DFT results

Crystal; Case; Method; Remark; Passivation reaction energy (negative if exothermic) exchanging atoms with N2 molecules and Ge (Fermi level at mid-gap of Si0.5Ge0.5) [eV]
Ge dangling bond (backed by two Si and one Ge) with N in place of the Ge near the interface of SiO2 on relaxed Si0.5Ge0.5(001); 0.9 Å into the Si0.5Ge0.5 from interface 1; HISS; "one site in one model; not checked against measurements"; -0.47